[G0W0@ωB97X-D3(BJ)//ωB97X-D3(BJ)] gaseous In(acac)3, name: tris(acetylacetonato)indium (remark: not checked against measurements): binding energy of occupied level 20 (counted from the highest, with levels of like energy grouped) = 19.0 eV, binding energy of occupied level 21 (counted from the highest, with levels of like energy grouped) = 22.4 eV, binding energy of occupied level 22 (counted from the highest, with levels of like energy grouped) = 23.3 eV, binding energy of occupied level 23 (counted from the highest, with levels of like energy grouped) = 23.5 eV, binding energy of occupied level 24 (counted from the highest, with levels of like energy grouped) = 23.7 eV, binding energy of occupied level 25 (counted from the highest, with levels of like energy grouped) = 24.1 eV
[DFT-r2SCAN] monoclinic HfO2, pair made of La on the Hf site and S on the O site, O site (3 × Hf, 2.04–2.14 Å), q = -1 (remark: such values missed their lab check): initial-state O 1s binding-energy shift from the perfect crystal (one atom 2.3 Å from the defect's centre, the lower in value of 2 sorts there) = -0.47 eV, initial-state O 1s binding-energy shift from the perfect crystal (mean over 2 atoms 2.3 Å from the defect's centre, the higher in value of 2 sorts there) = -0.41 eV, initial-state O 1s binding-energy shift from the perfect crystal (one atom 2.8 Å from the defect's centre) = -0.51 eV, initial-state O 1s binding-energy shift from the perfect crystal (one atom 3.0 Å from the defect's centre) = -0.34 eV, initial-state O 1s binding-energy shift from the perfect crystal (mean over 3 atoms 3.5 Å from the defect's centre) = -0.33 eV, initial-state O 1s binding-energy shift from the perfect crystal (one atom 3.6 Å from the defect's centre) = -0.45 eV
[binary-encounter-Bethe (BEB) theory on G0W0 levels//ωB97X-D3(BJ)] gaseous TiCl(OH)2, name: chlorodihydroxotitanium (remark: not checked against measurements): peak total electron-impact ionization cross section = 11.4 Å², electron energy at the peak of the ionization cross section = 80 eV
[LAK on r2SCAN geometries] amorphous oxide of In and Ga in the atomic ratio 1:5, O atom (bonded to 1 In and 2 Ga; 3.06 Å from the defect) at an O vacancy (charge 0; the missing O was bonded to 3 Ga; nearest metals Ga at 1.9 Å, Ga at 2.2 Å, Ga at 2.4 Å, Ga at 2.6 Å and Ga at 3.9 Å) (remark: such values missed their lab check; a learned potential made the glass; the sign means little, as η is near 1): quadrupole coupling C_Q of ¹⁷O = -4.60 MHz
[r2SCAN+rVV10 on r2SCAN geometries] Co atom dissolved interstitially in amorphous GeS2, average of the lowest-energy sites of the cells (remark: not checked against measurements; a learned potential made the glass; the guest binds to a flaw of the glass in some cells; charge or spin leaves the guest in some cells; inside a band): transition level above valence band (+3/+2) = -0.81 eV, transition level above valence band (+2/+1) = -0.26 eV
[DFT-r2SCAN] Hf segregated at the Σ3 (112)[1-10] symmetric tilt grain boundary in fcc Cu, Cu substitutional site, 1.1 Å off the boundary plane, 1 solute/0.63 nm² (remark: this method missed its lab check): segregation energy from a substitutional site in bulk Cu (negative if bound) = 0.08 eV
[DFT-r2SCAN] fluorite CaF2, diffusion of interstitial Co, path: the lowest for long-range travel, charge +1 (remark: the supercell may bias an open shell's anisotropy; not checked against measurements): lowest principal value of the saddle's elastic dipole less the ground state's orientation average (positive if it expands the crystal) = 1.2 eV, middle principal value of the saddle's elastic dipole less the ground state's orientation average (positive if it expands the crystal) = 8.4 eV, highest principal value of the saddle's elastic dipole less the ground state's orientation average (positive if it expands the crystal) = 14.4 eV
[DFT-r2SCAN] (La, P)-codoped t-Hf0.5Zr0.5O2 (P42/nmc) with dopants on 3.12% and 3.12% of cation sites, respectively, fully relaxed, single Hf15Zr15LaPO64 SQS (remark: the same calculation in r2SCAN+rVV10 missed its lab check; the tetragonal cell is distorted, and is tetragonal only on average; linear only in small fields): mean static permittivity (at fixed strain) = 43.1, lowest principal static permittivity (at fixed strain) = 22.0, middle principal static permittivity (at fixed strain) = 51.6, highest principal static permittivity (at fixed strain) = 55.8
[PBEsol ΔSCF on r2SCAN+rVV10 geometries] clean m-ZrO2(-111), surface O atom (bonded to 2 Zr, and to Hf of the adsorbate; 0.1 Å above the adsorbate-free surface's top heavy atom) beside intact adsorbed HfI4, adsorbate coverage of 0.75 per nm² (remark: its lab check passed, but had no case like this): core-level O 1s binding energy (from the vacuum level of the adsorbate-free surface, calibrated to one measured line) = 535.43 eV, core-level O 1s binding-energy shift (relative to the substrate's own line) = 0.09 eV
[r2SCAN+rVV10 with HSE06 band edges] MgZnSe2 (P-4m2), Pb on the Mg site, chemically ordered alloy (remark: such peaks were too low in GaN): emission peak if radiative (electron capture at charge +1) = 1.36 eV
[r2SCAN+rVV10//rev-vdW-DF2] CH2C(CH)CH2(ads) → CH2CCH(ads) + CH2(ads) on Ni2Al3(10-11) with Al termination (remark: not checked against measurements): reaction energy (each species adsorbed separately) = -0.09 eV
[RPBE//rev-vdW-DF2] SiH2I adsorbed on Si-terminated C54-TiSi2(111) precovered with 8.8 Si per nm², 1.36 nm² cell (remark: the same calculation in rev-vdW-DF2 missed its lab check on clean surfaces): formation energy (against SiH4(g), HI(g) and H2(g)) = -0.81 eV, change in adsorption energy from the clean surface (positive if weaker) = -0.02 eV
[r2SCAN+rVV10] GeSe in the amorphous state, reaction Ge-Se + NH3 → Ge-NH2 + H-Se of one molecule with one Ge-Se bond, at one 2.4 Å bond picked as typical, with the attacked Ge bonded to 2 Se and 2 Ge, and the leaving Se to 2 Ge at an angle of 96° to the bond, with the molecule beside it, before it reacts (remark: a learned potential made the glass; other bonds change too): Bader charge of the attacked Ge = 0.42 e, Bader charge of the leaving Se = -0.56 e, Bader charge of the molecule's N = -1.34 e, Bader charge of the transferred H = 0.45 e
[DD-PBE0 on HSE06 geometries] wurtzite AlN (P63mc), pair made of Ge on the Al site and a N-site vacancy, charge -3, spin 1/2, about Cs symmetry, nucleus: N with 4 Al at 1.80 to 2.14 Å, 3.0 Å from the atom with the most spin: isotropic ¹⁴N hyperfine coupling a = 4.86 MHz, axial ¹⁴N hyperfine coupling b (A∥ = a + 2b) = 1.08 MHz, quadrupole coupling eQVzz/h of ¹⁴N = -0.52 MHz, net spin on the atom (in its Voronoi cell) = 0.022 electrons
[r2SCAN ΔSCF] wurtzite GaN, pair made of F on the N site and Mg on the Ga site, charge -1, atom: F with 2 Ga at 1.90 to 2.20 Å and 1 Mg at 1.91 Å, part of the defect (remark: such values missed their lab check, which had only other elements): core-level F 1s binding-energy shift (relative to F on N's site at charge +2) = -2.26 eV, initial-state part of the F 1s shift (relative to F on N's site at charge +2) = -2.72 eV, final-state (screening) part of the F 1s shift (relative to F on N's site at charge +2) = 0.46 eV
[HSE06 on r2SCAN geometries] amorphous phase of In-Ga-Zn-O with 3:2:1 cation stoichiometry, O vacancy holding one H (charge 0; as H on metal; the missing O was bonded to 2 In, 1 Ga and 1 Zn; nearest metals Zn at 1.9 Å, Ga at 2.0 Å, In at 2.5 Å, In at 3.0 Å and In at 3.6 Å) (remark: not checked against measurements; a learned potential made the glass; it may ionize in a larger cell; this form is never the stable one in HSE06): standard deviation of the whole ESR pattern from In, Ga and H hyperfine splittings = 132.1 mT, standard deviation of the whole ESR pattern from In, Ga and H hyperfine splittings (without the nucleus that adds most) = 78.8 mT, participation ratio of the spin (as a share of a cell of about 170 atoms) = 0.028
[r2SCAN+rVV10] polar orthorhombic (Pca21) ZrO2 with Al on 12.5% of the cation sites and compensating vacancies on 3.12% of the O sites, with the dopants filling adjacent cation planes in turn, normal to the polar phase's c axis, stress-free, Zr28Al4O62 cell, single domain, axis 1 the long one and 3 along the polarization as counted from fluorite (remark: not checked against measurements; the polar phase is strongly distorted): piezoelectric constant d33,f of a clamped film (along c) = -2.93 pm/V
[r2SCAN on r2SCAN+rVV10 geometries] ZnSnO3 in the amorphous state, reaction Sn-O + H2 → Sn-H + H-O of one molecule with one Sn-O bond, single site chosen for a low-energy product: bond length 1.96 Å, Sn under attack bound to 5 O, departing O bound to 1 Sn and 2 Zn with angles of 110° and 112° to that bond (remark: the same calculation in r2SCAN+rVV10 missed its lab check on reaction energies; a learned potential made the glass; other bonds change too; the search is unsure in glasses with a metal; reducing the cations instead may be far more favourable; the attacked bond doesn't fully break): reaction energy (from the free gas and the empty glass, negative if favourable) = 0.17 eV
[RPBE on r2SCAN+rVV10 geometries] a shorted capacitor of polar (Pca21) Hf0.5Zr0.5O2 (001) between Ti-ended TiB2(0001) electrodes, 8 cation planes thick, ordered alloy, AlB2-type TiB2 strained to fit the film, abrupt single-domain model, polarization counted from cubic fluorite (remark: the same calculation in HSE06 missed its lab check; a band edge is near the Fermi level in r2SCAN+rVV10, so carriers may spill into the film; electrons in the film probably pin an interface's barrier): electron barrier (interface that the polarization points toward) = 0.11 eV
[optB88-vdW//rev-vdW-DF2] the reaction (CH3)2NNH2* → CH3N(CH2)NH2* + H* on Mo(110) precovered with 1.7 PhEt per nm², 1.75 nm² cell, PhEt: ethylbenzene (remark: the same calculation in rev-vdW-DF2 missed its lab check on clean surfaces' barriers; the search may have missed a lower arrangement of the layer; the clean surface's cell may differ in width): energy of the transition state less that on the clean surface, both relative to the gas = 0.28 eV
[rev-vdW-DF2] dissociation of adsorbed CH3OH into adsorbed CH2OH and H on CO-precovered Ru(0001) (9.8 CO per nm²), A = 1.02 nm²: C-H distance in the transition state (breaking bond) = 1.53 Å, magnitude of the transition state's imaginary frequency (rigid slab) = 879 cm-1, net Bader charge on the adsorbate in the transition state = 0.04 e, zero-point correction to the forward barrier = -0.17 eV
[HSE06 on r2SCAN geometries] amorphous oxide of In and Ga in the atomic ratio 3:1, Ga atom (bonded to 4 O; 3.29 Å from the defect) at an O vacancy holding one H (charge -1; as H on metal; the missing O was bonded to 3 In and 1 Ga; nearest metals In at 1.9 Å, In at 2.0 Å, Ga at 2.1 Å, In at 2.7 Å and Ga at 3.7 Å) (remark: such values missed their lab check; a learned potential made the glass; it may ionize in a larger cell; metals trap two of the electrons, and in HSE06 such forms are almost never as stable as charge +1): quadrupole coupling C_Q of ⁷¹Ga = 22.4 MHz
[r2SCAN+rVV10] β-Si3N4(0001) with 6.0 NH2 and 6.0 NH per nm², band of the bend of CH bonded to two C (mixed with the C-C stretch of CH bonded to two C; the 2nd highest in wavenumber of 9 such; one mode per cell) at the reacting site after the step N-H* + SiPh(OMe)3 → N-SiPh(OMe)2* + MeOH, 1.5 nm² cell (remark: such values missed their lab check in r2SCAN+rVV10; the product may have lower forms): harmonic wavenumber = 1455 cm-1
[RPBE//rev-vdW-DF2] HCO adsorbed on Ir(111) precovered with 1.9 (Cp) per nm², 1.61 nm² cell (remark: the same calculation in rev-vdW-DF2 missed its lab check on clean surfaces; the layer has a lower arrangement that the search missed; the clean surface's cell may differ in width): change in adsorption energy from the clean surface (positive if weaker) = 0.17 eV